Simulation summary

We ran G₀W₀@r²SCAN (with r²SCAN's spin-orbit coupling added) on chalcopyrite AgGaTe$_{2}$ and found that its calculated ΔE$_{g}$ (direct minus fundamental, SOC-corrected G0W0) is 0.00 eV.